Computed values

Calculations on trigonal TiReS3Se (space group P3m1) with HLE17 (remark: doubtful: the run may have ended in a false, metastable or unconverged electronic or spin state) yield a net magnetization of 0.06 μB per atom.

Calculations on tetragonal Sr8CoIrAu2 (space group I4/mmm) with r²SCAN+SOC yield a net magnetization of 0.07 μB per atom.

With LDA, we obtain for rhombohedral MnAlO3 (space group R-3) (remark: not the ground state) a net magnetization of 0.80 μB per atom.

Calculations on orthorhombic ordered CsMn2Se1.5S0.5 (space group Amm2) with optB86b-vdW (remark: not the ground state) yield a net magnetization of 0.54 μB per atom.